* SrPbCu4O6 (C2/m), -1.5% uniaxial strain along [100]: r2SCAN meta-GGA longest Sr–X distance (X = first-shell neighbor) 2.647 Å, average Poisson strain 0.505 %
* silica (#1): r²SCANh computed energy band gap 7.36 eV [experiment: SiO2 (hexagonal, P3121): band gap = 8.9 eV (direct)]
* CsKGe2Sb2 (P3m1), on the lattice of CsKGe2As2: GGA-PBEsol computed energy band gap 0.33 eV
* calcium phosphide (CaP4) (#14): GGA-PBEsol computed energy band gap 0.25 eV
* strontium indium phosphide (Sr4In2P) (#141): GGA-PBEsol V/N 36.2 Å^3/atom
* Fe4Cd3Ge (P4/mmm): TM total magnetic moment per atom 1.06 Bohr magnetons per atom
* BiFeO6SnSr (#146): TASK (remark: not the ground state; doubtful) mh* (harmonic average over directions) 1.306 m_e
* Hf4MoSi3 (I4/mcm): r2SCAN meta-GGA enthalpy of formation -0.74 eV per atom
* MgLaCuAsP (Cm): GGA-PBEsol length of lattice vector a 7.242 Å, lattice parameter b 12.55 Å, c lattice constant 6.904 Å, D_calc 5.283 g cm⁻³, average nearest-neighbor distance 2.581 Å, conventional-cell β 90.13 °
* Fe-Co-Pd-Ni compound FeCo3Pd4Ni6 (#6): EAM (force field) (remark: without LO-TO splitting) ω_max(Γ) 287 cm⁻¹
* lead zirconium titanium oxide (Pb3ZrTi2O9) (#6), +2.4% strain along the [001] axis, no transverse cell relaxation: r2SCAN meta-GGA E(ε) − E(0) 4.078 meV atom⁻¹, uniaxial stress (tension positive) 2.968 GPa
* Lu-Au-Cu-Ga compound Lu4AuCu2Ga (#166), lattice fixed to that of Sc4AuCu2Ga: r2SCAN meta-GGA C33 236.5 GPa, C44 45.72 GPa, Poisson's ratio from the Hill-averaged bulk and shear moduli 0.340, polycrystalline longitudinal sound velocity 4.065 km/s, vt (polycrystal) 2.001 km/s, elastic-constant Debye temperature TD 255.0 K
* CSe2 (Pa-3): r²SCAN+rVV10 enthalpy of formation 1.59 eV per atom
* C11b AlCr2 (#139), -2% uniaxial deformation along [100]: HSE12 computed energy band gap 0.00 eV
* orthorhombic SnTi3, (001) biaxial strain, ε∥ = -4.5%, ε⊥ = 0: PET-MAD-S 1.6 (machine-learned potential) E(ε) − E(0) 63.65 meV atom⁻¹, average in-plane normal stress (+ tensile, − compressive) -14.01 GPa
* tungsten molybdenum tin selenide (WMo2SnSe8) (#156): vdW-DF2 V/N 24.9 Å^3/atom